HSE run on H2B2P2O7 (C2, monoclinic) finished: calculated min. direct gap = 8.40 eV
HSE run on Mo2B2TeSe5 (P3m1, trigonal) finished: calculated min. direct gap = 1.57 eV